## ordered Al0.75In0.25P in Amm2, no. 38
HSE06@PBE results
calculated minimum direct energy gap: 2.204 eV

## Mo4S5Se3 in Pm, +1.6% biaxial strain in the (001) plane, other dimensions held
PBE+D3(BJ) results
mean nearest-neighbor separation: 2.439 Å
shortest bond length from Se to its first coordination sphere: 2.529 Å
maximum first-shell Se–neighbour separation r_max: 2.543 Å

## chromous oxide in P42/mmc, no. 131, -0.8% biaxial strain in the (001) plane
r²SCAN results
remark: doubtful
orientationally averaged effective hole mass (harmonic average): 3.675 m_0

## wurtzite carborundum, -2.25% uniaxial strain along [11-20]
rev-vdW-DF2 results
conduction-band effective mass: 0.35 m_0
experimental value: unstrained SiC (α, wurtzite, P63mc): electron mass = 0.6 m_e

## In3AlO6 in R3, -0.8% uniaxial strain along [0001]
GGA-PBE results
E_strained − E_unstrained: 0.496 meV atom⁻¹
applied uniaxial stress (σ > 0 for tension): -1.496 GPa

## Fe4Co5Pd in Cmmm, no. 65
SevenNet-0 (machine-learned potential) results
remark: doubtful: it relaxed to a cell whose proportions differ from the given one's by over 8%
lowest zone-centre optic mode frequency (negative when imaginary): -72.00 1/cm

## stannous selenide, two-dimensional crystal
GGA-PBEsol results
E_vac − E_CBM: 3.49 eV

## In2GaAlO6 in Cm, no. 8, +2% biaxial strain in the (001) plane
HSE06+D4 results
calculated minimum direct energy gap: 2.847 eV

## 2H-WSSe
LDA results
cell volume per atom: 18.2 Å³/atom

## HfZnO3 in R32, no. 155, +0.75% uniaxial strain along [0001]
HSE results
calculated minimum direct energy gap: 5.422 eV

## ZrSnSe4 in P-3m1, no. 164, +1% biaxial strain in the (0001) plane
r2SCAN+D3(BJ) results
cell volume per atom: 26.3 Å³/atom

## Ga4Se3S in P3m1, +2.4% shear strain between [11-20] and [0001]
LDA results
orientationally averaged effective hole mass (harmonic average): 0.263 m_0

## Pt3S4Se2 in P-3m1, +3% biaxial strain in the (0001) plane
rVV10 results
strain perpendicular to the (0001) plane: -4.952 %

## tungsten(IV) sulfide, two-dimensional crystal, -1.5% biaxial strain in its plane
LDA results
E_strained − E_unstrained: 8.242 meV atom⁻¹
average in-plane stress σ2D (+ tensile, − compressive): -3.060 N/m

## CdSnTe2 in Cmmm, no. 65
SevenNet-l3i5 (machine-learned potential) results
cell volume per atom: 30.7 Å³/atom

## EuMnIn4 in Pmma, no. 51
PBE+U results
a-axis lattice constant: 8.691 Å
unit-cell edge length b: 4.435 Å
c-axis lattice parameter: 7.791 Å

## PbReS2Se2 in P3m1, no. 156
rev-vdW-DF2 results
a-axis lattice constant: 3.671 Å
c-axis lattice parameter: 11.65 Å
volumetric mass density: 7.518 g/cm3
mean nearest-neighbor separation: 2.588 Å
shortest bond length from S to its first coordination sphere: 2.382 Å
maximum first-shell S–neighbour separation r_max: 2.674 Å

## Hf4Sn2SiGeO16 in Pmmm, -1% uniaxial strain along [010]
GGA-PBEsol results
calculated energy gap: 1.74 eV

## SnTiN2 in R-3m, no. 166
LDA results
cell volume per atom: 11.8 Å³/atom

## CoPd in P63/mmc
GGA-PBEsol results
cell volume per atom: 12.8 Å³/atom

## B3NP2 in Imm2, +2% biaxial strain in the (100) plane
GFN1-xTB (tight binding) results
cell volume per atom: 10.1 Å³/atom

## O1-nickel(IV) oxide, -1.5% biaxial strain in the (0001) plane
r2SCAN+rVV10 results
cell volume per atom: 9.5 Å³/atom

## ordered InP0.8As0.2 in R3m, no. 160, -1.5% biaxial strain in the (0001) plane
GGA-PBE results
cell volume per atom: 26.5 Å³/atom

## InGaAl2O6 in R3, +0.5% biaxial strain in the (0001) plane
PBE+D3(BJ) results
calculated minimum direct energy gap: 2.821 eV